First-principles data

Ba3Sc2WO9 (P-3m1, trigonal), CB electrons by r2SCAN with spin–orbit coupling -> Seebeck coefficient at 300 K and a carrier concentration of 1e+18 cm⁻³ -576 μV/K, Seebeck coefficient at 300 K and a carrier concentration of 1e+19 cm⁻³ -385 μV/K, Seebeck coefficient at 300 K and a carrier concentration of 1e+20 cm⁻³ -235 μV/K, Seebeck coefficient at 300 K and a carrier concentration of 1e+21 cm⁻³ -113 μV/K
BaSr2(PO4)2 (R-3m, rhombohedral), CB electrons by r2SCAN with spin–orbit coupling -> Seebeck coefficient at 300 K and a carrier concentration of 1e+18 cm⁻³ -628 μV/K, Seebeck coefficient at 300 K and a carrier concentration of 1e+19 cm⁻³ -430 μV/K, Seebeck coefficient at 300 K and a carrier concentration of 1e+20 cm⁻³ -235 μV/K, Seebeck coefficient at 300 K and a carrier concentration of 1e+21 cm⁻³ -66 μV/K
Sc2SnTe4 (C2/m, monoclinic), holes by r2SCAN with spin–orbit coupling (remark: The undoped crystal's own electrons and holes change the coefficient by 10 μV/K or more up to 10¹⁹ per cm³ at 300 K, up to 10²⁰ at 600 K and up to 10²⁰ at 900 K, and the second set's often at heavier doping and lower temperature too. Those values, of which some even have their sign reversed, hang on the gap, and on giving electrons and holes the same relaxation time. r2SCAN usually makes a gap too narrow. HSE06 gives these bands a gap of 0.27 eV) -> Seebeck coefficient at 300 K and a carrier concentration of 1e+18 cm⁻³ -62 μV/K, Seebeck coefficient at 300 K and a carrier concentration of 1e+19 cm⁻³ 56 μV/K, Seebeck coefficient at 300 K and a carrier concentration of 1e+20 cm⁻³ 78 μV/K
Hf3ZrO8 (P1, triclinic), holes by r2SCAN with spin–orbit coupling -> Seebeck coefficient at 300 K and a carrier concentration of 1e+18 cm⁻³ 629 μV/K, Seebeck coefficient at 300 K and a carrier concentration of 1e+19 cm⁻³ 432 μV/K, Seebeck coefficient at 300 K and a carrier concentration of 1e+20 cm⁻³ 246 μV/K, Seebeck coefficient at 300 K and a carrier concentration of 1e+21 cm⁻³ 118 μV/K